First-principles data

| Formula | Space group | System | Method | Density of states within about 0.4 eV of the Fermi energy [states/eV per atom] |
|---|---|---|---|---|
| HfNi6Sb | P4/mmm | Ta substituting for Hf, 1 in 4 | r2SCAN+rVV10+SOC | 0.559 |